When HfTiGe₂Si₂ (space group #22) (-3% uniaxial strain parallel to [100]) is calculated with PBE, the DOS near EF (about ±0.2 eV) is 0.350 states/eV per atom.
When IrPtSi₂ (space group #31) (uniaxial [100] strain of +1%, laterally clamped) is calculated with PBE, the DOS near EF (about ±0.2 eV) is 0.134 states/eV per atom, the E_strain is 1.348 meV per atom and the uniaxial stress (tension positive) is 2.862 GPa.